Computed values

| Compound | Symmetry | Theory | net magnetic moment μ [μB/atom] |
|---|---|---|---|
| Na2WTcO6 | P21/c | r²SCAN+U | 0.00 |